Calculated properties

Q: What does DFT-r2SCAN give for As4MgSn2Zn (I-4) (-1% (100) biaxial strain)?
A: The calculated direct gap E_g,dir is 0.614 eV.